Sc substituting for Nb (site 2 of 2) in NbSe2 in P63/mmc (1 in 12) was studied in r²SCAN+D3(BJ), where its energy of substitution equals -0.8 eV.

Within DFT-HSE06, the (11-20) facet of Au1 C2 Cu1 V4 in P-6m2 (5.8-Å-thick slab) (remark: doubtful: it includes the strain energy of another functional's geometry) is found to have a specific surface energy of 2.5 J m⁻².

Within AM05, the (101) surface of Zr4FeAg in P4/mcc (8.4 Å film) is found to have a work function Φ of 3.0 eV.

Within DFT-HSE06, O6 Pb1 Sr1 Ti2 in C2/m is found to have a lattice parameter a of 17.39 Å, a b of 3.767 Å and a lattice constant c of 12.31 Å.

Within DFT-r2SCAN, Al1 Rh5 Ta2 in Fmm2 (small pair separation) is found to have a minimum Al–Al separation of 2.825 Å.

Within DFT-r2SCAN, Hf1 Ir2 Zn1 in Fm-3m is found to have an atomic volume of 15 Å^3/atom.

Within MACE-MPA-0 (machine-learned potential), Ta2Mo in P-3m1 is found to have a second-order elastic constant C44 of 83.06 GPa, a Poisson's ratio ν_H in the Hill approximation of 0.389, a polycrystalline longitudinal sound velocity of 4.681 km s⁻¹, a speed of sound (shear waves, polycrystal) of 1.996 km s⁻¹ and a Debye temperature Θ_D from the average sound velocity of 259.9 K.

Within DFT-PBEsol, Mg substituting for Co in Co2AuS4 in I41/amd (1 in 8) is found to have a lattice parameter a of 6.834 Å, a lattice constant c of 9.656 Å, a ⟨d_NN⟩ (dopant site, 6-fold coordination) of 2.482 Å and a lattice volume change on a per-atom basis of 3.208 %.

Within r²SCAN+SOC, the (110) facet of Ga1 Hf2 Zn2 in Cmmm (12.0-Å-thick slab) is found to have a work function Φ of 3.8 eV.

Within DFT-HSE06, V_N[0] (3-fold site) in C4 La1 N8 Rb1 Si1 in I-4 (30 atoms/cell) is found to have a calculated max. energy gap near E_F of 3.106 eV, a calculated gap between the highest occupied and lowest unoccupied levels of 1.641 eV, a net spin magnetic moment per cell of 1 μ_B and a max. atomic spin moment m_s of 0.203 μ_B.

Within DFT-HSE06, As substituting for Si in C54 TiSi2 in Fddd (1 in 24) is found to have a DOS within ~0.4 eV of E_F of 0.270 states/eV per atom.

Ca1 Li4 Sb2 in R-3m was studied in PET-MAD-S 1.6 (machine-learned potential), where its arithmetic mean of the Voigt and Reuss shear moduli equals 26.25 GPa, its polycrystalline Young's modulus (Hill) equals 61.50 GPa, its second-order elastic constant C11 equals 78.91 GPa, its second-order elastic constant C12 equals 11.94 GPa, its second-order elastic constant C13 equals 9.81 GPa and its second-order elastic constant C33 equals 62.09 GPa.

Within DFT-r2SCAN, Tl_Cd in stannite-type Cu2CdSnTe4 (1 of 5 replaced) is found to have a lattice parameter a of 6.277 Å, a lattice constant c of 12.41 Å, a ⟨d_NN⟩ (dopant site, 4-fold coordination) of 2.967 Å and a lattice volume change on a per-atom basis of 1.094 %.

Within DFT-r2SCAN, Ag_Nb[0] in a sheet of Ag1 Nb1 S4 Ta1 (28 atoms/cell) is found to have a thickness between the outermost atoms of 10.53 Å, an avg. 1NN radial relaxation around the defect (+ outward, − inward) of 0.120 Å and a largest host-atom relaxation distance of 0.224 Å.

Within r²SCAN+rVV10, the (100) facet of Fe1 Ge3 V4 in I4/mcm (9.4-Å-thick slab) (remark: doubtful) is found to have a DOS within ~0.2 eV of E_F of 0.692 states/eV per atom, a near-E_F spin polarization of 10.03 % and a max. atomic spin moment m_s of 2.726 μ_B.

Within r²SCAN+D3(BJ)-ATM, the (111) facet of F6 Pd1 Rb2 in Fm-3m (19.8-Å-thick slab) is found to have a specific surface energy of 0.2 J m⁻².